First-principles data

According to r²SCAN with HSE06 band edges, the point defect As(N) in alpha-gallium nitride (in the growth that favours it most, with chemical potentials relative to the elements of -0.9 eV for As and -1.3 eV for N) (remark: not converged with the cell's size; not checked against measurements) has a defect formation energy ΔHD,q (q = +2, EF = EV) of 2.35 eV, a defect formation energy ΔHD,q (q = +1, EF = EV) of 2.44 eV, a defect formation energy ΔHD,q (q = 0, EF = EV) of 3.24 eV and a ΔHf (EF = E_VBM + Eg/2) of 3.24 eV. According to r²SCAN with HSE06 band edges + a polaron self-interaction correction, Cu on B's site in cubic BAs [F-43m] (in the growth that favours it most, with chemical potentials relative to the elements of -0.09 eV for Cu and -0.24 eV for B) (remark: not checked against measurements) has a defect formation energy ΔHD,q (q = -1, EF = EV) of 2.88 eV and a ΔHf (EF = E_VBM + Eg/2) of 1.97 eV. At the r²SCAN+rVV10 with HSE06 band edges + a hydrogenic model with r²SCAN's band mass level, the point defect C(Sb) in indium antimonide-I (in the growth that favours it most, with chemical potentials relative to the elements of 0 eV for C and -0.41 eV for Sb) (remark: an unsure finite-size correction; not checked against measurements) shows a defect formation energy ΔHD,q (q = 0, EF = EV) of 3.14 eV. According to r²SCAN with HSE06 band edges, the point defect Ag(Si) in 3C-silicon carbide (in the growth that favours it most, with chemical potentials relative to the elements of 0 eV for Ag and -0.59 eV for Si) (remark: a lower state may be missing; not converged with the cell's size; not checked against measurements) has a defect formation energy ΔHD,q (q = +1, EF = EV) of 5.76 eV.